Computed values

At the LDA level, MnRhNiZn (Pmmm) shows a B_0 of 212 GPa.
According to PBEsol, PtZn7Ni (Fmm2) (on the lattice of PtZn7Ag) has a B_0 of 88 GPa.
At the LDA level, BaMnAl6 (P4/mmm) shows a B_0 of 70 GPa.
According to PBEsol, TaV2Ni6Hg3 (Cmmm) (on the lattice of TaV2Ni6Zn3) has a B_0 of 342 GPa.
According to PBEsol, Sr2Ir (I4/mcm, No. 140) has a B_0 of 45 GPa.
According to rev-vdW-DF2, Sn2TiS6 (P-31m, No. 162) has a B_0 of 35 GPa.
At the rev-vdW-DF2 level, SnPtS4 (C2/m) (on the lattice of SnPtSe4) shows a B_0 of 18 GPa.
According to SOGGA, Zr2CdAl (P4/mmm, No. 123) has a B_0 of 104 GPa.
Measurements on CuAlS2 (chalcopyrite, I-42d) find a bulk modulus of 94 GPa. According to PBEsol, CuAlS2 (P42/m, No. 84) has a B_0 of 14 GPa.
At the GFN1-xTB (tight binding) level, Ag6Cu (R-3, No. 148) shows a B_0 of 109 GPa.
According to PBEsol, Na3CrBr6 (P-31c, No. 163) has a B_0 of 17 GPa.
At the LDA level, cubic perovskite BaNbO3 (Pm-3m) shows a B_0 of 201 GPa.
According to EAM (force field), Fe3Pt (P2/m, No. 10) has a B_0 of 243 GPa.
At the r2SCAN level, BaFeSO6 (P312, No. 149) shows a B_0 of 127 GPa.
At the PBEsol level, CaAgAs (P-6m2, No. 187) shows a B_0 of 60 GPa.
At the r2SCAN level, Nb3Ga4 (Immm, No. 71) shows a B_0 of 155 GPa.
At the PBEsol level, CsCl-type VRu (started as CsCl type) shows a B_0 of 276 GPa.
At the PBEsol level, TaNb2MoC4 (Cm, No. 8) shows a B_0 of 329 GPa.
According to PET-OMAD-S (machine-learned potential), Y2In2Ge2N (I4/mmm) has a B_0 of 77 GPa.
At the PET-OMAD-S (machine-learned potential) level, CaPbSn2Te4 (Imma, No. 74) (Imma order with 62% unlike pairs) shows a B_0 of 41 GPa.
At the PET-OMAD-S (machine-learned potential) level, In3Al4AsP6 (R3m, No. 160) shows a B_0 of 72 GPa.
According to SevenNet-l3i5+D3(BJ) (machine-learned potential), InSeO3F (P-1, No. 2) has a B_0 of 36 GPa.
According to EAM (force field), Ni7Ag2 (P-62m, No. 189) (on the lattice of Ni7Cu2) has a B_0 of 207 GPa.
At the vdW-DF2 level, ZrCdAl2 (P4/mmm) (on the lattice of ZrGaAl2) shows a B_0 of 114 GPa.
At the r2SCAN level, Y4BiS3 (I4/mmm) shows a B_0 of 82 GPa.
According to r2SCAN, KBaSb (F-43m, No. 216) has a B_0 of 21 GPa.
According to r2SCAN, MnCuCoAl (F-43m, No. 216) has a B_0 of 134 GPa.
At the r2SCAN level, MoCr4Al (F-43m, No. 216) shows a B_0 of 240 GPa.
According to PET-OMAD-S (machine-learned potential), Sc2Ni2O7 (Fd-3m) has a B_0 of 220 GPa.
According to PET-OMAD-S (machine-learned potential), PdInCl6 (P-1, No. 2) has a B_0 of 28 GPa.
According to Stillinger-Weber (force field), ordered Cd0.4Hg0.4Zn0.2Se (I-4m2, No. 119) has a B_0 of 55 GPa.
According to HSE06, Au4Ge (I4/m, No. 87) has a B_0 of 128 GPa.